Calculated properties

[DFT-PBEsol] cubic Mo (space group Im-3m, cubic), P solute substituting for Mo at the edge dislocation with Burgers vector 1/2⟨111⟩, Burgers vector 1/2⟨111⟩, line along ⟨112⟩, glide plane (110), one defect per 7.7 Å of line: P nearest-neighbour distance at the dislocation core = 2.38 Å, net charge of P at the dislocation core from Löwdin population analysis = -0.11 e, distance from the dislocation core center to the most stable site = 0.7 Å, excess Voronoi volume of the lowest-energy site, evaluated in the undecorated dislocation core = -3.3 %
[DFT-PBEsol] cubic Rh (space group Fm-3m, cubic), P solute substituting for Rh at the 60° dislocation with Burgers vector 1/2⟨110⟩, Burgers vector 1/2⟨110⟩, line along ⟨110⟩, glide plane (111), one defect per 8.0 Å of line: P nearest-neighbour distance at the dislocation core = 2.39 Å, net charge of P at the dislocation core from Löwdin population analysis = -0.05 e, distance from the dislocation core center to the most stable site = 3.0 Å, excess Voronoi volume of the lowest-energy site, evaluated in the undecorated dislocation core = -2.5 %
[DFT-PBEsol] cubic Al (space group Fm-3m, cubic), P solute substituting for Al at the 60° dislocation with Burgers vector 1/2⟨110⟩, Burgers vector 1/2⟨110⟩, line along ⟨110⟩, glide plane (111), one defect per 8.5 Å of line: P nearest-neighbour distance at the dislocation core = 2.43 Å, net charge of P at the dislocation core from Löwdin population analysis = -0.11 e, distance from the dislocation core center to the most stable site = 3.0 Å, excess Voronoi volume of the lowest-energy site, evaluated in the undecorated dislocation core = 6.3 %
[DFT (r2SCAN)] Ge (space group Fd-3m), P on Ge's site at the perfect screw dislocation, Burgers vector 1/2⟨110⟩, line along ⟨110⟩, core structure: glide set, reconstructed with a double period, one defect per 16.1 Å of line: nearest-neighbor distance of P at the dislocation core, charge state +1 = 2.38 Å, Löwdin Q(P), core site, charge state +1 = 0.07 e, distance r from the core center, most stable site, charge state +1 = 4.3 Å, excess Voronoi volume, in the undecorated dislocation core, of the lowest-energy site for defect charge +1 = -3.3 %
[DFT (r2SCAN)] SiC (space group P63mc), P on Si's site at the Si core of the basal 30° Shockley partial, 4H polytype, Burgers vector 1/3⟨1-100⟩, line along ⟨11-20⟩, glide plane (0001), core structure: glide set, with its core atoms paired along the line, one defect per 12.3 Å of line: nearest-neighbor distance of P at the dislocation core, charge state +1 = 1.79 Å, Löwdin Q(P), core site, charge state +1 = 0.93 e, distance r from the core center, most stable site, charge state +1 = 0.5 Å, excess Voronoi volume, in the undecorated dislocation core, of the lowest-energy site for defect charge +1 = 11.1 %
[DFT (r2SCAN)] cubic GaAs (space group F-43m, cubic), P_Ga substitutional defect at a 90° Shockley partial with As core, Burgers vector 1/6⟨112⟩, line along ⟨110⟩, glide plane (111), core structure: glide set, with the double-period reconstruction, one defect per 16.0 Å of line: d_min(P–X) in bulk, X = any neighboring atom, charge state +2 = 2.39 Å, net charge on the phosphorus atom from Löwdin population analysis, for the bulk defect with total charge +2 = 0.32 e